AuAgNi6In4 (space group P3m1); MACE-MPA-0 (machine-learned potential); energy of formation 0.0 eV/atom
scheelite gadolinium orthoarsenate; MACE-MPA-0 (machine-learned potential); energy of formation -2.5 eV/atom